First-principles data

At the PET-OMat-S+D3(BJ) (machine-learned potential) level, BaCaAs2 (space group P-6m2) (under uniaxial strain of -1% in the [1-100] direction) shows a total energy per atom referenced to zero strain of 0.324 meV per atom and a uniaxial stress (tension positive) of -0.351 GPa.

At the LDA level, CoRh2Ir (space group I-4m2) shows a magnetic moment per atom of 0.46 μB per atom.

At the LDA level, 2H-SnS2 (space group P-3m1) (+1.5% shear strain between [1-100] and [0001]) shows a calculated band gap Eg of 1.05 eV. Experimentally, SnS2 (P-3m1) has a band gap of 2.21 eV (single crystal, grown by chemical vapor transport).

At the PBEsol level, YInSc2Al2N6 (space group Cm) shows a calculated band gap Eg of 1.04 eV.

At the r2SCAN level, Nb3MoCo2 (space group Fmm2) shows a lattice parameter a of 4.931 Å, a b lattice parameter of 8.582 Å, a unit cell dimension c of 8.499 Å, a density of 9.097 g/cm3 and a ⟨dNN⟩ of 2.543 Å.

At the PET-OMAD-S (machine-learned potential) level, Sc3Ir2Cu (space group P4/mmm) shows a lowest optical phonon frequency at Γ (imaginary shown as negative) of 79.54 1/cm.

At the MS2 level, KIrTe2 (space group P-3m1) shows a volume per atom of 27.7 Å3/atom.

According to r2SCAN, BaSr2CaO4 (space group Cmmm) (-1.6% biaxial strain in the (001) plane) has an εs of 20.0.

At the SevenNet-l3i5 (machine-learned potential) level, BaAgC2 (space group P4/mmm) shows a Hill shear modulus of 25.02 GPa, a Young's modulus (Voigt–Reuss–Hill average) of 66.90 GPa, a c11 of 141.9 GPa, a c12 of 40.11 GPa, a c13 of 30.29 GPa and a c33 of 132.5 GPa.

According to AFQMC, HgTeS2 (space group C2/m) has a cohesive energy of the solid of 2.336 eV/atom.

According to OFR2, Sc3Pd2Ni (space group P4/mmm) has a density of states N(E) averaged over approximately EF ± 0.2 eV of 0.598 states/eV per atom.

According to PBEsol, VMnIn2 (space group F-43m) (remark: doubtful) has a volume per atom of 17.2 Å3/atom.